Calculated properties

Compound  Symmetry  Case  Functional  Remark  Surface energy [J/m²]
RbK2PtO4(100) surface  I-4m2, No. 119  12.7 Å film  PBEsol  -  0.5
Co5GeSi4  P4/m  (110) surface, 18.1 Å film  HSE06  doubtful: it includes the strain energy of another functional's geometry  0.6
Mg3La4Y  P4/mmm  (110) surface, 13.6 Å film  r2SCAN+SOC  doubtful: it includes the strain energy of another functional's geometry  0.8
HfIr8  I4/mmm  (110) surface, 11.6 Å film  SevenNet-l3i5 (machine-learned potential)  -  2.3
LiBi3O4At2(110) surface  Amm2, No. 38  7.9 Å film  HSE06  -  0.4
Mg3BN3(110) surface  P4/mmm, No. 123  4.4 Å film  SCAN+rVV10  doubtful: it includes the strain energy of another functional's geometry  1.0
Hf2Au3(100) surface  P4/nmm, No. 129  5.3 Å film  HSE06  doubtful: it includes the strain energy of another functional's geometry  2.0
Ni2CuSn4(0001) surface  R-3m, No. 166  8.6 Å film  PBEsol  -  0.9
V4WRu(100) surface  Cmmm, No. 65  8.4 Å film  HSE06  doubtful: it includes the strain energy of another functional's geometry  3.2
BaAl2Te4(100) surface  P4/nbm, No. 125  12.7 Å film  LDA  doubtful: it includes the strain energy of another functional's geometry  0.3
CaYAuAg(110) surface  F-43m, No. 216  7.6 Å film  PBEsol  -  0.9
NbCr(110) surface  Pm-3m, No. 221  4.3 Å film  PBEsol  -  2.7
Y5Sc4In4(101) surface  I4/m, No. 87  13.2 Å film  r2SCAN  -  1.3
ZrMnPt2  I4/mmm  (100) surface, 12.0 Å film  HSE06  doubtful: it includes the strain energy of another functional's geometry  1.7
RbNaO(100) surface  P4/nmm, No. 129  8.1 Å film  SCAN  doubtful: it includes the strain energy of another functional's geometry  0.4
La2Fe2Al2C(010) surface  C2/m, No. 12  4.2 Å film  HSE06  doubtful: it includes the strain energy of another functional's geometry  1.5
AuAgSb(110) surface  F-43m, No. 216  18.2 Å film  HSE06  doubtful: it includes the strain energy of another functional's geometry  0.5
LaZrPd2(110) surface  P4/mmm, No. 123  4.7 Å film  r2SCAN  -  1.0
Ga3As2Sb(110) surface  Cmc2_1, No. 36  12.1 Å film  SCAN+rVV10  doubtful: it includes the strain energy of another functional's geometry  0.6
Ba2HfSe4(100) surface  I4/mmm, No. 139  7.7 Å film  PBEsol  -  0.5
MgAgCu2(100) surface  I-4m2, No. 119  5.8 Å film  MACE-MPA-0 (machine-learned potential)  -  1.0
MgZn4S4Se  Imm2  (100) surface, 5.8 Å film  MACE-MPA-0 (machine-learned potential)  -  0.5
VMnRuZn(110) surface  F-43m, No. 216  8.3 Å film  MACE-MPA-0 (machine-learned potential)  -  1.8
ordered Sr1.5Ca0.5Zn(110) surface  P4/mmm, No. 123  10.9 Å film  r2SCAN  -  0.5